Simulation summary

According to B2GP-PLYP-D3(BJ)//ωB97X-D3(BJ), the gas-phase dissociative electron attachment e⁻ + As(NH2)3 → As(NH2)2 + NH2⁻ (remark: not checked against measurements) has a 0 K thermochemical threshold energy of 2.31 eV.

According to CCSD(T)//ωB97X-D3(BJ), the gas-phase reaction e + NHCl → NH + Cl⁺ + 2e (remark: not checked against measurements) has a 0 K thermochemical threshold energy of 15.47 eV.

According to r²SCAN-D4//ωB97X-D3(BJ), the gas-phase ion-pair formation e⁻ + GaMe2(PH3) → GaMe(PH3)⁺ + CH3⁻ + e⁻ (remark: not checked against measurements) has a 0 K thermochemical threshold energy of 8.56 eV.

According to B2GP-PLYP-D3(BJ)//ωB97X-D3(BJ), the gas-phase dissociative ionization e⁻ + InMe2Ph → InMe2 + Ph⁺ + 2 e⁻ (remark: not checked against measurements) has a 0 K thermochemical threshold energy of 11.42 eV.

According to B2GP-PLYP-D3(BJ)//ωB97X-D3(BJ), the OAc⁻ + Pt DEA channel of gaseous Pt(OAc) (remark: not checked against measurements; a ground state's spin is unsure) has a 0 K thermochemical threshold energy of -0.24 eV.

According to B2GP-PLYP-D3(BJ)//ωB97X-D3(BJ), dissociative attachment of an electron to an isolated BF$_{3}$(py) molecule to give BF$_{2}$(py) and an atomic fluorine anion (py: pyridine) (remark: not checked against measurements) has a 0 K thermochemical threshold energy of 2.52 eV.

At the PBE0-D3(BJ)//ωB97X-D3(BJ) level, the gas-phase dissociative electron attachment e⁻ + SMe → CH3 + S⁻ (parent molecule: methanethiyl radical) (remark: not checked against measurements) shows a 0 K thermochemical threshold energy of 1.10 eV.

According to r²SCAN-D4//ωB97X-D3(BJ), the gas-phase dissociative ionization e⁻ + MoCpH(CO) → MoCpH⁺ + CO + 2 e⁻ (remark: not checked against measurements) has a 0 K thermochemical threshold energy of 8.34 eV.

At the B2GP-PLYP-D3(BJ)//ωB97X-D3(BJ) level, the gas-phase reaction e + CuF$_{2}$ → CuF + F⁺ + 2e (remark: not checked against measurements) shows a 0 K thermochemical threshold energy of 20.66 eV.

At the PBE0-D3(BJ)//ωB97X-D3(BJ) level, the gas-phase DEA reaction SiOCl$_{2}$ + e⁻ → SiCl$_{2}$ + O⁻ (remark: not checked against measurements) shows a 0 K thermochemical threshold energy of 3.97 eV.

At the B2GP-PLYP-D3(BJ)//ωB97X-D3(BJ) level, the gas-phase dissociative ionization e⁻ + GeHMeCl2 → GeHMeCl⁺ + Cl + 2 e⁻ (remark: not checked against measurements) shows a 0 K thermochemical threshold energy of 11.54 eV.

According to PBE0-D3(BJ)//ωB97X-D3(BJ), the process e⁻ + Si$_{2}$HCl$_{5}$ → SiCl$_{3}$⁻ + SiHCl$_{2}$ (DEA, gas phase) (parent molecule: pentachlorodisilane) (remark: not checked against measurements) has a 0 K thermochemical threshold energy of 0.36 eV.

According to B2GP-PLYP-D3(BJ)//ωB97X-D3(BJ), the gas-phase dissociative electron attachment e⁻ + InCl(OH2) → In(OH2)⁻ (as loosely held pieces) + Cl (remark: not checked against measurements) has a 0 K thermochemical threshold energy of 4.18 eV.

At the ωB97M-V//ωB97X-D3(BJ) level, the gas-phase dissociative electron attachment e⁻ + CuCp(PH3) → Cu(PH3)⁻ (as loosely held pieces) + Cp (remark: not checked against measurements) shows a 0 K thermochemical threshold energy of 2.79 eV.

At the PBE0-D3(BJ)//ωB97X-D3(BJ) level, the CF$_{3}$CHF⁺ + CF$_{3}$ + 2e⁻ channel in electron ionization of gas-phase CF$_{3}$CHFCF$_{3}$ (parent molecule: 1,1,1,2,3,3,3-heptafluoropropane) shows a 0 K thermochemical threshold energy of 13.42 eV.

According to ωB97M-V//ωB97X-D3(BJ), the gas-phase ion-pair formation e⁻ + Ge(NH2)2 → Ge(NH2)⁺ + NH2⁻ + e⁻ (remark: not checked against measurements) has a 0 K thermochemical threshold energy of 9.68 eV.

At the CCSD(T)//ωB97X-D3(BJ) level, the gas-phase dissociative ionization e⁻ + TiCpH → TiCp⁺ + H + 2 e⁻ (remark: not checked against measurements) shows a 0 K thermochemical threshold energy of 8.78 eV.

At the r²SCAN-D4//ωB97X-D3(BJ) level, the gas-phase ion-pair formation e⁻ + C2Cl4 → CCl2CCl⁺ + Cl⁻ + e⁻ (parent molecule: tetrachloroethylene) (remark: not checked against measurements) shows a 0 K thermochemical threshold energy of 8.86 eV.

At the ωB97M-V//ωB97X-D3(BJ) level, gas-phase negative ion formation via e⁻ + TaHCl$_{3}$ → TaCl$_{3}$⁻ + H (remark: not checked against measurements; a ground state's spin is unsure) shows a 0 K thermochemical threshold energy of 1.52 eV.

According to B2GP-PLYP-D3(BJ)//ωB97X-D3(BJ), the gas-phase dissociative ionization e⁻ + RhF(NH2) → RhF⁺ + NH2 + 2 e⁻ (remark: not checked against measurements; a ground state's spin is unsure) has a 0 K thermochemical threshold energy of 11.93 eV.

At the PBE0-D3(BJ)//ωB97X-D3(BJ) level, the gas-phase dissociative electron attachment e⁻ + InMeF(dmp) → InMe(dmp)⁻ + F (dmp: 3-dimethylaminopropyl) (remark: not checked against measurements) shows a 0 K thermochemical threshold energy of 4.52 eV.

According to r²SCAN-D4//ωB97X-D3(BJ), the gas-phase dissociative ionization e⁻ + BH3(PMe3) → BH2(PMe3) + H⁺ + 2 e⁻ (remark: not checked against measurements) has a 0 K thermochemical threshold energy of 17.35 eV.

At the r²SCAN-D4//ωB97X-D3(BJ) level, the gas-phase dissociative ionization e⁻ + MgCl(NHtBu) → MgCl + NHtBu⁺ (rearranged) + 2 e⁻ (remark: not checked against measurements) shows a 0 K thermochemical threshold energy of 8.08 eV.

At the PBE0-D3(BJ)//ωB97X-D3(BJ) level, the gas-phase dissociative electron attachment e⁻ + Ge(O)H → GeH + O⁻ (remark: not checked against measurements) shows a 0 K thermochemical threshold energy of 3.10 eV.